Q: What does MVS give for magnesium-site calcium in Ba2MgBiO6 [No. 225] (site fraction 1/4)?
A: The DOS within ~0.4 eV of EF is 0.703 states/eV per atom.